Simulation summary

Q: What does a collision-limit estimate on ωB97M(2)//PBE0-D3(BJ) with Lindemann falloff give for the gas-phase reaction CH3NHCHCH2 → CH2CHNH + CH3 (remark: not checked against measurements)?
A: The decadic logarithm of the maximum rate coefficient in s⁻¹ at 300 °C in 100 Pa of N₂ is -9.5.

Task: estimate the r2SCAN+rVV10//rev-vdW-DF2 result for C₆H₆ on the (0001) surface of ruthenium (remark: the same calculation in rev-vdW-DF2 missed its lab check).
Answer: adsorption energy, with more negative values meaning stronger binding -2.83 eV and reaction energy of formation from gaseous CH₄ and gaseous H₂ 4.44 eV

Task: estimate the RPBE//rev-vdW-DF2 result for the reaction CuI* + Si(CH3)3* → Cu* + SiI(CH3)3* on Cu(111) (remark: this method puts whole depositions too far uphill).
Answer: energy of reaction with all species adsorbed separately 0.27 eV

Q: What does r2SCAN-D4//ωB97X-D3(BJ) give for the loss of I⁻ from CoI₂ on gas-phase electron attachment to leave neutral CoI (remark: not checked against measurements)?
A: The thermodynamic threshold energy at 0 K is 0.10 eV.

Task: estimate the r2SCAN + harmonic transition-state theory result for a Si dangling bond (backed by two Si and one Ge, a model of the Pb1 centre) near the interface of SiO₂ on Si₀.₇₅Ge₀.₂₅(001) coherently strained to Si (1.0 Å into the Si0.75Ge0.25 from interface 1, total charge 0, reaction: Si-H → bare Si + H in a nearby bond) (remark: one path at one site in one model; only H's modes are counted; no tunnelling; the same calculation in HSE06 missed its lab check).
Answer: ratio of forward rate constants for H and D, kf(H)/kf(D), at 125 °C 1.9, ratio of forward rate constants for H and D, kf(H)/kf(D), at 400 °C 1.6, reverse-rate isotope ratio, H over D, at T = 125 °C 1.8 and reverse-rate isotope ratio, H over D, at T = 400 °C 1.6

Task: estimate the r²SCAN result for interstitial Si in alpha-quartz SiO2 (P3221) (net spin 0 μB at charge +2 and 1 μB at charge +1, in a metastable form at charge +1) (remark: one vibration describes it poorly; such barriers missed their lab check, and real ones can be far lower).
Answer: nonradiative electron capture barrier in the Marcus approximation, charge state +2 before capture 0.23 eV and Eb (Marcus), hole capture, q = +1 0.91 eV

Q: What does PBEsol give for Cl on Si's site in NbSi2 (P6222) (remark: not checked against measurements)?
A: The formation energy relative to the most stable Cl site in the extreme Nb-rich limit, where a native defect has zero formation energy is 0.00 eV, the formation energy relative to the most stable Cl site in the extreme Si-rich limit, where a native defect has zero formation energy is 1.15 eV and the ΔEf relative to the most stable Cl site (midpoint chemical potentials) is 0.00 eV.

Q: What does HSE06 give for Clᵢ in cubic zinc telluride (F-43m, #216) (atoms exchanged with reservoirs of the pure elements) (remark: a lower state may be missing; not checked against measurements)?
A: The midgap formation energy is 1.06 eV, the preferred defect charge q with the electron chemical potential at mid-gap is -1 e, the formation energy in the +1 charge state with the Fermi level at the valence band maximum is 0.46 eV and the formation energy in the -1 charge state with the Fermi level at the valence band maximum is 2.23 eV.

Task: estimate the RPBE result for an isolated Cl adatom on the clean (001) surface of tetragonal β-Mo₂N-type W₂N (remark: not checked against measurements; the surface is metastable, as it has a lower form).
Answer: adatom binding energy relative to the free atom (negative = bound) -3.800 eV

Task: estimate the LAK on r2SCAN geometries result for a Ga atom (neighbours O at 1.85, 1.92, 1.93, 1.95 and 1.97 Å; nearest metal Ga at 2.84 Å; 5.08 Å from the defect) at an O vacancy (charge +1; the missing O was bonded to 4 Ga; nearest metals Ga at 1.8 Å, Ga at 2.2 Å, Ga at 2.2 Å, Ga at 2.3 Å and Ga at 3.4 Å) in amorphous form of Ga₂O₃ (remark: not checked against measurements; a learned potential made the glass; the isotropic part lacks core polarization; this form is never the stable one in HSE06).
Answer: Fermi contact term of the ⁶⁹Ga nucleus 59.6 MHz, smallest-magnitude principal value of the ⁶⁹Ga hyperfine tensor 56.9 MHz, ⁶⁹Ga hyperfine tensor eigenvalue of second-largest magnitude 57.1 MHz and ⁶⁹Ga hyperfine principal value (largest in magnitude) 64.9 MHz

Q: What does HSE06 give for B on Si's site in 3C-SiC (F-43m) (3C polytype, charge 0, spin 1/2, about C3v symmetry, nucleus: Si with 4 C at 1.89 Å, 3.47 Å from the atom with the most spin, mean of 3 alike)?
A: The Voronoi spin population of the atom is -0.001 electrons and the net p-electron spin within the atom's projector augmented-wave sphere is -0.001 electrons.

Q: What does r2SCAN-D4//ωB97X-D3(BJ) give for the product complex of the gas-phase protolysis Ru(dmpd)2 + HCl → Ru(dmpd)Cl + Hdmpd (singlet; Hdmpd: 2,4-dimethyl-1,3-pentadiene, dmpd: 2,4-dimethylpentadienyl) (remark: not checked against measurements)?
A: The relative enthalpy at 298 K (vs. separated reactants) is -66.7 kJ mol⁻¹.

Task: estimate the HSE06 result for Mgᵢ in zinc-blende gallium phosphide (F-43m, #216) (charge state +2).
Answer: isotropic on-site force constant of Mg 9.1 eV/Å²

Task: estimate the ωB97M-V/SMD//B3LYP-D4 result for the aqueous cleavage of the Si-O bond of Si(CH3)(OH)2-OH (a cluster model of a low-k organosilicate) by HF with H3O⁺ (3 further explicit waters, etchant at 1 mol/L, its parts already together, an alternative to the lowest path found, associative path) (remark: this method missed its lab check).
Answer: maximum Gibbs energy rise from the reactants or any minimum to a later transition state at 25 °C 67.4 kJ mol⁻¹

Task: estimate the rev-vdW-DF2 result for the reaction CH₃C(O)CHC(CH₂)O* → CH₃C(CH)O* + CH₂CO* on Si-terminated MnP-type RhSi(011) (axes b < a < c).
Answer: stretched C–C distance of the dissociating bond in the transition state 2.13 Å, absolute value of the transition-state imaginary frequency, frozen slab 263 cm-1, q_ads(TS), net Bader charge -1.91 e and ΔE_ZPE‡ for the forward reaction -0.05 eV

Task: estimate the r²SCAN result for an O atom (bonded to 3 Ga; 2.52 Å from the defect) at an O vacancy holding one H (charge +1; as H on metal; the missing O was bonded to 2 Ga and 1 Zn; nearest metals Ga at 1.8 Å, Ga at 2.0 Å, Zn at 2.7 Å, Zn at 2.9 Å and Zn at 3.2 Å) in a-InGaZnO₄ cooled at a rate of 3 × 10¹² K/s (remark: such values missed their lab check; a learned potential made the glass).
Answer: oxygen-17 quadrupolar coupling C_Q 4.94 MHz and electric-field-gradient (EFG) asymmetry η 0.47